First-principles data

- solid C16H36N2O2Sb2 (SMILES CC(C)(C)[O][Sb]12=[Sb]([O]C(C)(C)C)([N]1C(C)(C)C)[N]2C(C)(C)C), molecular crystal, SG P21/c, 2 f.u./primitive cell: r2SCAN+rVV10//rev-vdW-DF2 (remark: the same calculation in rev-vdW-DF2 missed its lab check on differences between like compounds; melting and decomposition are ignored) log10(p_vap/Pa) at 25 °C -4.6, log10(p_vap/Pa) at 100 °C -0.1, log10(p_vap/Pa) at 150 °C 1.9, log10(p_vap/Pa) at 200 °C 3.6, subl. temp. (VP = 1 mmHg) 429 K
- solid Os(C14H15)(C5Me5) (C14H15 has SMILES Cc1c2c(c(C)[c-]3cccc13)CCC2), molecular crystal, P-1 symmetry, primitive-cell Z = 2, hypothetical structure with the Ru analogue as template: r2SCAN+rVV10//rev-vdW-DF2 (remark: the same calculation in rev-vdW-DF2 missed its lab check on differences between like compounds; melting and decomposition are ignored) log10(p_vap/Pa) at 25 °C -6.6, log10(p_vap/Pa) at 125 °C -0.5, log10(p_vap/Pa) at 175 °C 1.5, log10(p_vap/Pa) at 225 °C 3.0, subl. temp. (VP = 1 mmHg) 468 K